Computed values

Fe4 O13 Sb5 (P-1); MACE-MPA-0 (machine-learned potential) (remark: not the ground state); Voigt–Reuss–Hill shear modulus: 21.99 GPa; polycrystalline Young's modulus (Hill): 54.40 GPa; Poisson's ratio νH in the Hill approximation: 0.237; speed of sound (longitudinal, polycrystalline): 3.563 km/s; polycrystalline transverse sound velocity: 2.092 km/s; Debye temperature from elastic constants: 276.1 K
Cr2 N5 Nb2 Ta1 (P1); PET-OMat-S (machine-learned potential); Voigt–Reuss–Hill shear modulus: 115.0 GPa; polycrystalline Young's modulus (Hill): 298.8 GPa; Poisson's ratio νH in the Hill approximation: 0.299; speed of sound (longitudinal, polycrystalline): 6.705 km/s; polycrystalline transverse sound velocity: 3.591 km/s; Debye temperature from elastic constants: 553.0 K
Fe1 Ni4 Pd1 (C2/m); EAM (force field); Voigt–Reuss–Hill shear modulus: 59.06 GPa; polycrystalline Young's modulus (Hill): 156.8 GPa; Poisson's ratio νH in the Hill approximation: 0.328; speed of sound (longitudinal, polycrystalline): 4.968 km/s; polycrystalline transverse sound velocity: 2.516 km/s; Debye temperature from elastic constants: 369.1 K
O6 Rh2 Sr1 (P-31m); MACE-MPA-0 (machine-learned potential); Voigt–Reuss–Hill shear modulus: 31.21 GPa; polycrystalline Young's modulus (Hill): 83.02 GPa; elastic stiffness coefficient c11: 166.8 GPa; elastic stiffness coefficient c12: 79.26 GPa; elastic stiffness coefficient c13: 49.97 GPa; elastic stiffness coefficient c33: 90.10 GPa
Ba1 Hf1 S4 (C2/c); SevenNet-l3i5 (machine-learned potential); Voigt–Reuss–Hill shear modulus: 8.53 GPa; polycrystalline Young's modulus (Hill): 23.02 GPa; Poisson's ratio νH in the Hill approximation: 0.349; speed of sound (longitudinal, polycrystalline): 3.043 km/s; polycrystalline transverse sound velocity: 1.464 km/s; Debye temperature from elastic constants: 156.2 K
Mg1 Pb1 Sn2 Te4 (P2/m); PET-MAD-S 1.6 (machine-learned potential); Voigt–Reuss–Hill shear modulus: 22.78 GPa; polycrystalline Young's modulus (Hill): 57.65 GPa; Poisson's ratio νH in the Hill approximation: 0.266; speed of sound (longitudinal, polycrystalline): 3.340 km/s; polycrystalline transverse sound velocity: 1.887 km/s; Debye temperature from elastic constants: 197.3 K
Al1 N4 Sc2 Y1 (Cm); PBEsol; Voigt–Reuss–Hill shear modulus: 122.3 GPa; polycrystalline Young's modulus (Hill): 300.3 GPa; Poisson's ratio νH in the Hill approximation: 0.228; speed of sound (longitudinal, polycrystalline): 8.527 km/s; polycrystalline transverse sound velocity: 5.063 km/s
LuInO3 (R3c); MACE-MPA-0 (machine-learned potential); Voigt–Reuss–Hill shear modulus: 68.64 GPa; polycrystalline Young's modulus (Hill): 180.2 GPa; elastic stiffness coefficient c11: 276.1 GPa; elastic stiffness coefficient c12: 138.9 GPa; elastic stiffness coefficient c13: 105.9 GPa; elastic stiffness coefficient c33: 213.9 GPa
Ag1 Cu3 Ni1 (Cm); MACE-MPA-0 (machine-learned potential); Voigt–Reuss–Hill shear modulus: 38.03 GPa; polycrystalline Young's modulus (Hill): 103.8 GPa; Poisson's ratio νH in the Hill approximation: 0.364; speed of sound (longitudinal, polycrystalline): 4.419 km/s; polycrystalline transverse sound velocity: 2.041 km/s; Debye temperature from elastic constants: 291.2 K
Ca2 F8 Ge1 (C2/m); PET-MAD-S 1.6 (machine-learned potential); Voigt–Reuss–Hill shear modulus: 33.05 GPa; polycrystalline Young's modulus (Hill): 86.42 GPa; Poisson's ratio νH in the Hill approximation: 0.307; speed of sound (longitudinal, polycrystalline): 5.763 km/s; polycrystalline transverse sound velocity: 3.039 km/s; Debye temperature from elastic constants: 431.8 K
Cs2 H4 Mg1 (I4/mmm); PBEsol; Voigt–Reuss–Hill shear modulus: 12.81 GPa; polycrystalline Young's modulus (Hill): 30.89 GPa; elastic stiffness coefficient c11: 39.51 GPa; elastic stiffness coefficient c12: 12.13 GPa; elastic stiffness coefficient c13: 6.47 GPa
Ga5Al3AsSb7 (Pmm2); PET-OMAD-S (machine-learned potential); Voigt–Reuss–Hill shear modulus: 28.21 GPa; polycrystalline Young's modulus (Hill): 71.47 GPa; Poisson's ratio νH in the Hill approximation: 0.267; empirical-model Hv: 4.259 GPa; speed of sound (longitudinal, polycrystalline): 4.196 km/s; polycrystalline transverse sound velocity: 2.366 km/s